* Ge [Fd-3m], interstitial B at the 30° Shockley partial, Burgers vector 1/6⟨112⟩, line along ⟨110⟩, glide plane (111), core structure: glide set, with its core atoms paired along the line, one defect per 16.1 Å of line: r²SCAN d_NN(B), bulk, q = +1 1.93 Å, Löwdin atomic charge on B in the bulk (q = +1) -0.41 e